Simulation summary

Platinum incorporated on the hafnium sublattice in HfO4Zr (space group Cmmm, No. 65) was studied in DD-RSH-CAM (remark: a charge may not be stable), where its photoluminescence linewidth at room temperature for recombination of a valence-band hole with the defect in charge state -1 equals 0.86 eV.
An O atom (bonded to 2 In and 1 Ga; 3.99 Å from the defect) at interstitial H (charge -1; as a hydroxyl; nearest metals Zn at 2.2 Å, Zn at 2.4 Å, Zn at 2.5 Å, In at 3.0 Å and In at 3.1 Å) in amorphous In-Ga-Zn oxide (In:Ga:Zn = 3:2:1) was studied in LAK on r2SCAN geometries (remark: such values missed their lab check; a learned potential made the glass; the structure isn't a minimum in HSE06; it may ionize in a larger cell; metals trap two of the electrons, and in HSE06 such forms are almost never as stable as charge +1), where its C_Q(¹⁷O) equals 5.01 MHz.
The band of the bend of CH bonded to two C and Rh (mixed with the C-C stretch of CH bonded to two C and Rh; the 3rd highest in wavenumber of 6 such; 2 modes per cell) at the reacting site after the step RuCp2 → Ru(C5H5)* + C5H5* on bare Rh(111) (1.0 nm² cell) was studied in DFT-PBEsol (remark: such values missed their lab check in r2SCAN+rVV10; the product may have lower forms), where its intensity-weighted centroid of the harmonic frequencies equals 1016 cm⁻¹.
Cr on Al's site in Ga7AlAs8 (space group F-43m) (an ordered alloy) was studied in hybrid DFT (HSE06) (remark: this method missed its lab check on levels), where its photoluminescence linewidth at room temperature for recombination of a conduction-band electron with the defect in charge state 0 equals 0.20 eV.